[DFT-PBEsol] GdMnSb2O8 (P2): volume = 12.1 Å³ per atom
[DFT-PBEsol] ScFeSi (P4/nmm): volume = 15.1 Å³ per atom